Simulation summary

When H2 adsorbed on Mo(321) with a precoverage of 2.7 CH2CHCH2 nm⁻² (surface cell area 1.11 nm²) is calculated with RPBE//rev-vdW-DF2 (remark: the same calculation in rev-vdW-DF2 missed its lab check on clean surfaces; it may split as it lands), the change in adsorption energy from the clean surface (positive if weaker) is 0.24 eV.

When hafnium impurity at the CSL Σ3 (112)[1-10] symmetric tilt boundary in face-centred cubic rhodium (solute on the Rh site 0.5 Å away from the interface plane, boundary area of 0.71 nm² per solute atom) is calculated with r2SCAN meta-GGA (remark: this method missed its lab check), the segregation energy from a substitutional site in bulk Rh (negative if bound) is 0.03 eV.

When the first intermediate in the H3PO4-assisted hydrolysis of the Si-N bond of the silicon nitride cluster model SiF3-NHSiH3 in aqueous solution (3 further explicit waters, etchant at 1 mol/L, associative path; at this point: adduct) is calculated with B3LYP-D4/C-PCM, the angle between the new bond and the bond to the leaving group is 88 degrees.

We ran HSE06 ΔSCF on r2SCAN+rVV10 geometries on an N atom (in a molecule with no bond to the surface; bonded to 2 C and Hf; accepting an H bond from N; one of 4 alike) of intact adsorbed Hf(NMe2)4 on β-Si3N4 (0001) with surface densities of 6.0 nm⁻² for NH2 and 6.0 nm⁻² for NH (at a coverage of 0.67/nm²) (remark: not checked against measurements) and found that its core-level N 1s binding-energy shift (relative to N bonded to 2 C and Hf in gaseous Hf(NMe2)4) is -0.69 eV.

When [WO2(C2H3O2)(OH)(H2O)2](aq) + C2H4O2(aq) = [WO2(C2H4O2)2(OH)2](aq) + H2O (ligand, in any protonation state: acetate) is calculated with PBE0-D3(BJ)/SMD//B3LYP-D4 with 12 explicit outer waters (remark: not checked against measurements, and ωB97M-V/SMD's mean absolute error on binding constants is 2.5 log units), the log10 of the equilibrium constant at 25 °C is -3.8.

We ran PBEsol ΔSCF on r2SCAN+rVV10 geometries on an O atom (in C8H10O2Ru; bonded to C; the lower in binding energy of 2 such) of the adsorbed product of the step Ru(dmbd)(CO)3 → Ru(dmbd)(CO)2* + CO* (dmbd = 2,3-dimethylbutadiene) on p(2×2)-O/Pt(111) (0.25 ML, fcc hollow) (at a coverage of 0.94/nm²) (remark: not checked against measurements; the program warned about the relaxation's electronic state; the product may have lower forms) and found that its core-level O 1s binding-energy shift (relative to O bonded to C in gaseous Ru(dmbd)(CO)3, after adding the adsorbate-free surface's work function) is -2.24 eV.

When initially bare ZrN(100), after adsorbing 4.8 O per nm² (0.84 nm² cell) is calculated with r2SCAN+rVV10 (remark: a rebuilt layer, which a real surface needn't reach), the work function is 3.67 eV and the change in work function from the unmodified surface is 1.39 eV.

When a short-circuited VN(001)/PbTiO3(001)/VN(001) heterostructure with PbTiO3 in the tetragonal P4mm phase (16 cation planes thick, ending in TiO2 below and PbO above, rock-salt VN strained to fit the film, abrupt single-domain model, polarized toward the top interface) is calculated with LDA on r2SCAN+rVV10 geometries (remark: not checked against measurements; the electrode is strained by up to 5.3%; sensitive to spin; carriers spilled into the film in r2SCAN+rVV10, so barriers and fields reflect a pinned band edge, not the interface), the out-of-plane electric field in the film (negative if it opposes the polarization) is -0.5 MV/cm.

When HCO on the Ru(0001) surface at a trimethylenemethane precoverage of 2.9 nm⁻² (1.02 nm² cell, tmm: trimethylenemethane) is calculated with r2SCAN+rVV10//rev-vdW-DF2 (remark: the same calculation in rev-vdW-DF2 missed its lab check on clean surfaces; an adsorbed state may be short-lived), the formation energy (against CH4(g), H2O(g) and H2(g)) is 1.52 eV and the change in adsorption energy from the clean surface (positive if weaker) is 0.29 eV.

When an O atom (bonded to 1 In and 3 Zn; 2.59 Å from the defect) at an O vacancy with one H 3.9 Å away (charge -1; as H on metal; the missing O was bonded to 1 In and 3 Zn; the metals nearest to the vacant site are Zn at 1.5 Å, Zn at 1.7 Å, Zn at 1.8 Å, Zn at 2.6 Å and Zn at 2.9 Å) in a-In-Zn-O (cation ratio In:Zn = 1:3) is calculated with LAK on r2SCAN geometries (remark: such values missed their lab check; a learned potential made the glass; metals trap two of the electrons, and in HSE06 such forms are almost never as stable as charge +1), the quadrupole coupling C_Q of ¹⁷O is -2.19 MHz.

We ran transition-state theory with Eckart tunneling on ωB97M-V//ωB97X-D3(BJ) on the abstraction Zn(CH3)2(g) + O(g) → Zn(CH2)(CH3)(g) + OH(g) (remark: in ωB97M-V at 300 °C it's limited by collisions, so only an upper bound; overstated, as the saddle lies below the reactants; the pair may be trapped as a complex) and found that its log10 of the rate constant in cm³ molecule⁻¹ s⁻¹ (100 °C, high-pressure limit) is -9.2, its log10 of the rate constant in cm³ molecule⁻¹ s⁻¹ (200 °C, high-pressure limit) is -9.2, its log10 of the rate constant in cm³ molecule⁻¹ s⁻¹ (300 °C, high-pressure limit) is -9.1 and its log10 of the rate constant in cm³ molecule⁻¹ s⁻¹ (400 °C, high-pressure limit) is -9.1.

When an O atom (bonded to 1 Si at 1.73 Å, 1 Zr at 2.14 Å and 1 Hf at 2.14 Å; 5.4 Å from the defect's centre; 0.3 Å into the amorphous SiO2 from the interface) at interstitial H (charge -1; 0.4 Å into the amorphous SiO2 from the interface) in a stack of orthorhombic Hf0.5Zr0.5O2(100)/amorphous SiO2 stack is calculated with PBEsol ΔSCF on HSE06 geometries (remark: atoms' shifts narrowly missed their lab check; one small model of the interface; the alloy is an ordered stand-in; includes this model's interface dipole), the core-level O 1s binding-energy shift (relative to the mean line inside the orthorhombic Hf0.5Zr0.5O2 without the defect) is -0.23 eV, the initial-state part of the O 1s shift (relative to the mean line inside the orthorhombic Hf0.5Zr0.5O2 without the defect) is -0.69 eV and the final-state (screening) part of the O 1s shift (relative to the mean line inside the orthorhombic Hf0.5Zr0.5O2 without the defect) is 0.46 eV.

We ran r2SCAN meta-GGA on an O atom (bonded to 4 In; 3.55 Å from the defect) at an O vacancy (charge +2; the missing O was bonded to 3 In and 1 Zn; nearest metals In at 2.2 Å, In at 2.4 Å, In at 2.4 Å, Zn at 2.9 Å and Ga at 3.5 Å) in amorphous 2:1:1 indium-gallium-zinc oxide (remark: not checked against measurements; a learned potential made the glass; includes a lasting rearrangement of the glass; without the cell's charged background, about 0.2 eV higher per unit of positive charge; with the core hole its sign may differ) and found that its initial-state O 1s binding-energy shift (relative to its element's mean in the defect-free film) is 0.18 eV and its initial-state O 1s binding-energy shift (relative to the same atom without the defect) is 0.23 eV.

When the reaction B-N + CH3OH → B-OCH3 + H-N of one molecule with one B-N bond in a-SiBCN (8 at.% H, Si28B24N54C8H10 supercell) (one B–N bond (1.46 Å) chosen for a low-lying TS, with 2 N and 1 C around the attacked B, and 1 B and 2 Si around the leaving N, whose other bonds lie at 109° and 114° to it) is calculated with transition-state theory on r2SCAN+rVV10 (remark: not checked against measurements; the glass is a bond-switching model; this glass's gap and easiest reactions may be those of defects; the attacked bond doesn't fully break; no tunnelling or back reaction), the log10 of the rate constant in s⁻¹ (once the molecule is beside the bond, 400 °C) is 7.9, the log10 of the rate per bond in s⁻¹ (in equilibrium with the gas at 1 bar, 400 °C) is 3.7, the log10 of the rate constant in s⁻¹ (once the molecule is beside the bond, 900 °C) is 10.0 and the log10 of the rate per bond in s⁻¹ (in equilibrium with the gas at 1 bar, 900 °C) is 3.9.

When a Fe_B center in ZrB2 (zirconium boride) (space group P6/mmm) is calculated with optB86b-vdW on r2SCAN geometries (remark: not checked against measurements; may not be converged with the cell's size), the solution energy (against bulk Fe and bulk B) is 3.95 eV.

When the gas-phase ligand exchange via proton transfer Al(CH3)2Cl + CH3C(O)OH → Al(CH3C(O)O)(CH3)Cl + CH4 is calculated with PBE0-D3(BJ)//ωB97X-D3(BJ) (remark: the same calculation in ωB97M-V missed its lab check on activation energies), the activation enthalpy at 298 K (from separated reactants, singlet path) is -92.7 kJ/mol.